| Compound | Space group | System | Method | Remark | Result |
|---|---|---|---|---|---|
| TiCoAl4 | - | (010) film, about 10 Å thick (on the ordered crystal's own axes), with Pt for the outermost Al | r2SCAN-L | - | work function 4.5 eV |
| Sn7Ge3Si4 | P1 | neutral Si vacancy (site 1 of 4), 42-atom cell, from the pure elements | hybrid DFT (HSE06) | doubtful: it includes the strain energy of another functional's geometry | formation energy E$_{f}$ -0.2 eV |